Simulation summary

interstitial oxygen in low-density amorphous InGaZnO4 (4.75 g/cm³), charge -1, with O bonded to Zn at 1.94 Å, Zn at 2.07 Å / r2SCAN (remark: a learned potential made the glass) / Bader charge of that O: -0.80 e